Computed values

Task: estimate the DFT (r2SCAN) result for SnRe2O6 (C2/m).
Answer: formation energy -1.67 eV/atom

Task: estimate the DFT-PBEsol result for PbPdO3 (Fd-3m).
Answer: formation energy -0.66 eV/atom

Task: estimate the r2SCAN+U result for Mn3Fe2O6 (C2/m).
Answer: formation energy -1.79 eV/atom

Q: What does DFT-PBE give for CuB6S3 (R-3)?
A: The formation energy is -0.14 eV/atom.

Q: What does r2SCAN+U give for CoBr2 (cobalt bromide) (Pnnm)?
A: The formation energy is -0.63 eV/atom.
Experiment gives CoBr2 (P-3m1) a formation enthalpy of -216 kJ/mol (298 K).

Q: What does DFT (r2SCAN) give for ScNiAs2 (P-3m1)?
A: The formation energy is -0.79 eV/atom.

Q: What does DFT-PBE give for Er(OH)2Cl (P2_1/m)?
A: The formation energy is -2.11 eV/atom.

Task: estimate the DFT (r2SCAN) result for BaSrCeFeO6 (I-4m2).
Answer: formation energy -2.78 eV/atom

Q: What does r2SCAN+rVV10 give for rhombohedral Ba2BiTaO6?
A: The formation energy is -2.84 eV/atom.

Q: What does DFT (r2SCAN) give for Cs4K2(O2)3 (Immm)?
A: The formation energy is -1.14 eV/atom.

Task: estimate the r2SCAN+rVV10 result for PdBrCl (P2_1/c).
Answer: formation energy -0.55 eV/atom

Q: What does r2SCAN+U give for VOF (vanadium(III) oxyfluoride) (Pnma)?
A: The formation energy is -2.82 eV/atom.